Simulation summary

The (001) surface of MnCoGe (Pnma) (14.0 Å film) was studied in GGA-PBEsol, where its density of states within about 0.2 eV of the Fermi level equals 0.642 states/eV per atom, its spin polarisation near the Fermi level equals -27.89 % and its largest spin moment on one atom equals 3.200 μB.